A C atom (bonded to H and 2 C; C-C 1.38 to 1.45 Å) of intact adsorbed Pt(MeCp)Me3 on amorphous InGaZnO4 with 6.9 OH per nm² (coverage 0.86 per nm²) was studied in r2SCAN on r2SCAN+rVV10 geometries (remark: one small patch, and a learned potential made the glass; the surface is metastable, as it has a lower form; partly dissociated, with a bond stretched by over 18%; a bond of the surface opens), where its ground-state partial charge on C from Bader analysis equals -0.14 e, its C Bader charge (core-hole state, incl. hole charge) equals -1.26 e and its gain in QTAIM electron population of the adsorbate due to the core hole (exaggerates the charge transfer) equals 0.16. Within r2SCAN on r2SCAN+rVV10 geometries, a C atom (bonded to 3 H and N; one of 4 alike) of intact adsorbed W(NtBu)2(NMe2)2 on a-Al$_2$O$_3$ (7.2 OH/nm²) (at a coverage of 0.45/nm²) (remark: one small patch, and a learned potential made the glass; the surface is metastable, as it has a lower form; at best metastable, as a reacted form is lower) is found to have a ground-state partial charge on C from Bader analysis of 0.30 e, a C Bader charge (core-hole state, incl. hole charge) of -0.78 e, a gain in QTAIM electron population of the adsorbate due to the core hole (exaggerates the charge transfer) of 0.10 and a max–min spread in initial-state C 1s chemical shifts among like atoms of 0.39 eV. Within r²SCAN, the carbon-sulfur pair (C$_{\mathrm{As}}$–S$_{\mathrm{As}}$) in zinc-blende GaAs (charge 0, atom: C with 4 Ga at 2.02 to 2.06 Å, part of the defect) is found to have a ground-state q$_{Bader}$(C) of -1.24 e. A C atom (bonded to 2 H, C and Zn; one of 2 alike) of intact adsorbed ZnEt2 on β-Si$_3$N$_4$(10-10) surface with 4.5 NH$_2$ and 4.5 NH groups per nm² (at a coverage of 0.76/nm²) was studied in r2SCAN on r2SCAN+rVV10 geometries, where its ground-state partial charge on C from Bader analysis equals -0.26 e, its C Bader charge (core-hole state, incl. hole charge) equals -1.11 e, its gain in QTAIM electron population of the adsorbate due to the core hole (exaggerates the charge transfer) equals 0.12 and its max–min spread in initial-state C 1s chemical shifts among like atoms equals 0.08 eV.